Computed values

Crystal, Symmetry, System, Theory, Remark, Surface energy [J/m²]
Pd1 Pt1 Sc1 Zr1, F-43m, "(110)-oriented surface, 4.6 Å thick layer", MS1, doubtful: it includes the strain energy of another functional's geometry, 1.30